At the revPBE level, CdSiP2(11-20) surface [No. 160] (3.9 Å film) shows an ionization potential (IP) of 5.50 eV.
At the MS2 level, MoSeTe [P3m1] (remark: doubtful: it includes the strain energy of another functional's geometry) shows a formation energy from the elements of -0.48 eV per atom.
At the PBEsol+U level, a F substitutional on O in MnO [No. 166] (1 in 14) (remark: doubtful) shows a net spin magnetization integrated over the cell of 0.002 μB and a maximum spin magnetic moment on a single atom of 4.609 μB.
According to LDA, a neutral In-on-Sc antisite (site 2 of 2) in Sc3In2N5 [No. 12] (30-atom cell, from the pure elements) (remark: doubtful: it includes the strain energy of another functional's geometry) has a ΔEf of 4.75 eV.
According to MACE-MPA-0+D3(BJ) (machine-learned potential), GaAl4PSb4(11-20) surface [No. 160] (6.4 Å film) has a specific surface energy of 0.68 J m-2.
According to MACE-MPA-0 (machine-learned potential), YPtZn [I4mm] (remark: without LO-TO splitting) has a highest-frequency Γ mode without LO–TO splitting of 200 cm⁻¹.
At the PBE level, the (100) surface of VWMoSi6 [Fmm2] (9.1 Å film) shows an average nearest-neighbor distance of 2.539 Å, an extent of the slab's atomic coordinates along the surface normal of 6.868 Å and a closest atom–atom distance of 2.498 Å.
At the PET-OMat-S (machine-learned potential) level, a Ga substitutional on Ge in Zn2SnGeO6 [No. 146] (1 in 4) shows an energy of substitution of 0.52 eV.